Calculated properties

crystal  space group  theory  occupation n_4d per Pd atom  occupied Pd 4d band centre relative to the VBM [eV]  occupation n_2p per C atom  occupation n_3p per P atom  occupation n_1s per H atom  occupied H 1s band centre relative to the VBM [eV]
triclinic C₁₉H₁₇Cl₂PPd  #2  r2SCAN+rVV10  8.9  -1.71  3.1  2.8  0.7  -5.44